Simulation summary

Q: What does r²SCAN give for grain-boundary Al in fcc Cu (Σ9 asymmetric tilt, planes (111)/(-1-15), axis [1-10]) (one solute atom per 1.00 nm²) (remark: this method missed its lab check)?
A: The segregation energy at the most stable site, relative to a substitutional site in bulk Cu (negative = favorable segregation) is -0.16 eV.